First-principles data

1. Zr2Mn3Os [P6_3/mmc]: r2SCAN meta-GGA G-modulus 79 GPa, modulus of elasticity 198 GPa